First-principles data

a Si dangling bond (backed by three N) with Al in place of the Si near the interface of SiO2 on Si3N4, 2.0 Å into the amorphous Si3N4 from interface 1 / TASK (remark: one site in one model; one charge is only metastable; the glass itself may hold the carrier; includes a wider rearrangement of the stack; the same calculation in HSE06 missed its lab check) / transition level above valence band of amorphous Si3N4 (+2/+1): -0.05 eV / transition level above valence band of amorphous Si3N4 (+2/0): -0.28 eV / transition level above valence band of amorphous Si3N4 (+1/0): -0.51 eV